NiAs-type AlP, Pt$_{\mathrm{Al}}$ defect, site fraction 1/18 by PBEsol → density of states within about 0.4 eV of the Fermi level 0.143 states/eV per atom
Al$_{3}$Ca$_{2}$MgPt$_{4}$ (space group P$\bar{4}$m2, #115), Cd$_{\mathrm{Mg}}$ defect, site fraction 1/4 by rMS-RPBEl → density of states within about 0.4 eV of the Fermi level 0.423 states/eV per atom
GeSn (space group P$\bar{1}$, #2), Al$_{\mathrm{Sn}}$ defect (site 2 of 3), site fraction 1/12 by r2SCAN → density of states within about 0.4 eV of the Fermi level 0.177 states/eV per atom
MgRh$_{6}$W (space group P4/mmm, #123), Mo$_{\mathrm{W}}$ defect, site fraction 1/4 by HSE06 → density of states within about 0.4 eV of the Fermi level 0.516 states/eV per atom
Ca$_{2}$Pt$_{4}$Sn$_{3}$Zn (space group P$\bar{4}$m2, #115), neutral Zn$_{\mathrm{i}}$ defect, supercell of 30 atoms by PBEsol → density of states within about 0.4 eV of the Fermi level 0.463 states/eV per atom
CaIrNiP2 (space group I-4m2), C substituting for P, 1 in 10 by HSE06 → density of states within about 0.4 eV of the Fermi level 0.294 states/eV per atom
3R-Se$_{2}$Ta (space group R3m, #160) by rev-vdW-DF2 → density of states within about 0.4 eV of the Fermi level 0.669 states/eV per atom
NbNiAl2 (space group P4/mmm), Cd substituting for Al, 1 in 16 by rVV10 → density of states within about 0.4 eV of the Fermi level 0.416 states/eV per atom